Computed values

crystal, space group, case, functional, remark, isotropic ⁶⁷Zn hyperfine coupling a [MHz], axial ⁶⁷Zn hyperfine coupling b (A∥ = a + 2b) [MHz]
wurtzite ZnO, P6_3mc, "defect pair of a silver substitutional on zinc and an aluminum substitutional on zinc, charge +1, spin 1/2, about C1 symmetry, nucleus: Zn with 4 O at 1.96 to 1.99 Å, 3.36 Å from the atom with the most spin", r2SCAN on HSE06 geometries, the isotropic part lacks core polarization, -7.34, 1.09
wurtzite AlN, P63mc, "Y on Al's site next to Zn on Al's site, charge 0, spin 1/2, about Cs symmetry, nucleus: Zn with 4 N at 1.97 to 2.07 Å, part of the defect, 2.07 Å from the atom with the most spin", r2SCAN on HSE06 geometries, the isotropic part lacks core polarization, -31.2, 4.90